According to ωB97M(2)//PBE0-D3(BJ), the gas-phase reaction AsH2(tBu) + H2O → AsH(tBu)(OH) + H2 (remark: not checked against measurements; the barrier from the reactants' complex may be much higher) has a ΔH‡ (298 K), one step, relative to separated reactants of 232.9 kJ mol⁻¹. At the PBE0-D3(BJ) on r²SCAN+rVV10 geometries level, the reaction Si-C + H2O → Si-OH + H-C of one molecule with one Si-C bond in Si28B24N54C8H10 model of amorphous SiBCN with 8 at.% hydrogen (lowest value found among bonds of this type) (remark: barely checked against measurements; the glass is a bond-switching model; this glass's gap and easiest reactions may be those of defects; probably about 0.2 eV too low, to judge by coupled cluster on molecules; the molecule may have easier ways to react; a higher saddle may lie on the way) shows a ΔE‡ (relative to the separated gas molecule and glass) of -0.40 eV. At the r²SCAN+rVV10 level, tetragonal (P42/nmc) ZrO2 (clamped to the polar phase's (001) plane at 0% biaxial strain, in its own lowest orientation) shows a crystal density of 6.042 g/cm3 and an effective IR-active phonon frequency of 201 1/cm. At the r²SCAN+rVV10 level, the reaction Si-Si + H2O → Si-OH + H-Si of one molecule with one Si-Si bond in amorphous SiO_x network with stoichiometry x = 1.75 (represented by Si40O70) (at one 2.29 Å bond picked for a low transition state and as typical, with the attacked Si bonded to 3 O and 1 Si, and the leaving Si to 3 O and 1 Si at angles of 100°, 109° and 120° to the bond, before the molecule comes) (remark: the glass is a bond-switching model) shows a net atomic charge on the attacked Si (Bader) of 2.51 e and a Bader charge of the leaving silicon of 2.43 e.